Simulation summary

5-layer stack of MoS2 in AbA BcB AbA BaB CbC stacking, registry given bottom first, anions in caps
functional: r2SCAN+rVV10
in-plane lattice parameter a constrained to the monolayer value: 3.171 Å

parallel-aligned BN homobilayer undergoing in-plane interlayer translation from Ab Bc to Ab Ca registry, -1% in-plane biaxial strain, sites labeled bottom to top, uppercase for anions and lowercase for cations
functional: optB86b-vdW
remark: not checked against measurements
cell parameter a (kept at the isolated-layer value, including the applied strain): 2.485 Å
change in the electrostatic potential step (top vacuum minus bottom vacuum): -265.3 mV
switchable 2D polarization (half the absolute change in out-of-plane dipole moment per unit area): 1.174 pC/m
second-order 2D elastic constant C11 of a single sheet: 308.2 N/m
second-order 2D elastic constant C12 of a single sheet: 76.3 N/m

5-layer WS2 with AbA BcB AbA CaC AbA stacking, registry given bottom first, anions in caps
functional: rev-vdW-DF2
remark: not checked against measurements
in-plane lattice parameter a constrained to the monolayer value: 3.170 Å
interlayer E_bind (per interface): 22.54 meV Å⁻²
out-of-plane potential difference (top minus bottom, in vacuum): 0.1 mV
2D electric polarization along the upward surface normal: 0.001 pC/m